1. Cd₃HgTe₄ (No. 121), antimony-for-tellurium substitution, 1 in 16: DFT-PBEsol energy of substitution 1.30 eV
2. F₆InRh (No. 12), 2D form, 3 layers: optB88-vdW electron affinity 6.00 eV
3. tetragonal calcium disilicide, hafnium-for-calcium substitution, 1 in 10: r2SCAN+SOC N(E) within ~0.4 eV of EF 0.264 states/eV per atom
4. Mo2CoNiSi2 (R3m): DFT (r2SCAN) a 3.871 Å, c-axis length 19.54 Å, ρ_calc 7.183 g/cc, mean distance to the closest neighbouring atom 2.370 Å, minimum distance between any two atoms 2.329 Å
5. AgAuAl (Fmm2): hybrid DFT (HSE06) theoretical VBM–CBM gap 0.00 eV
6. Al₄As₈GaIn₃ (No. 8), neutral indium vacancy (site 3 of 3), 32-atom cell, from the pure elements: DFT (r2SCAN) (remark: doubtful) E_form 3.71 eV
7. In₂MgS₂Te₂ (No. 5): r2SCAN+D4 theoretical VBM–CBM gap 1.55 eV
8. IrMn₂PtSn₂ (No. 115): TM (remark: doubtful) mixing energy relative to MnPtSn and MnIrSn in the F4̄3m structure 4.888 meV per atom
9. Al₂B₃N₆Sc (No. 8), oxygen-for-nitrogen substitution (site 3 of 6), 16.7% O: mTASK net spin magnetization integrated over the cell 1 μB, maximum spin magnetic moment on a single atom 0.459 μB
10. AuBaMg (No. 129), (101) surface, 7.9 Å film: r2SCAN+SOC γ_surf 0.68 J/m^2
11. Al₅MnPd₄ (No. 123), (110) surface, 4.3 Å film: PBEsol+DMFT theoretical VBM–CBM gap 0.00 eV
12. Pd14ZnAs (Amm2), neutral Zn-on-Pd antisite (site 1 of 7), 32-atom cell, from the pure elements: PET-OMAD-S (machine-learned potential) E_form -1.34 eV